DFT results

| compound | system | functional | remark | minimum log10 ratio of the uptake rate on Ru(0001) to that on SiO₂ at 150 °C | minimum log10 ratio of the uptake rate on Ru(0001) to that on SiO₂ at 250 °C | minimum log10 ratio of the uptake rate on Ru(0001) to that on SiO₂ at 350 °C | upper bound on log10 of the uptake-rate ratio, Ru(0001) to SiO₂, at 150 °C | upper bound on log10 of the uptake-rate ratio, Ru(0001) to SiO₂, at 250 °C | upper bound on log10 of the uptake-rate ratio, Ru(0001) to SiO₂, at 350 °C |
|---|---|---|---|---|---|---|---|---|---|
| bare Ru(0001) as against amorphous SiO₂ with 4.1 × 10¹⁴ OH/cm² | initial uptake of (benzene)(1,3-cyclohexadiene)ruthenium with no inhibitor, precursor partial pressure 10 Pa | transition-state theory on r2SCAN+rVV10 (no better than guessing on published processes) | this method missed its lab check on sticking probabilities; first steps on ideal surfaces, not a film's selectivity; one patch of a glass that a learned potential made; the limits are for a further step that takes 1 s or no time; the slab has a lower form; this approach missed its lab check on selectivity; uptake on Ru(0001) may be too high; uptake on SiO2 may be too low | 1.6 | 2.3 | 2.8 | 4.2 | 7.1 | 9.0 |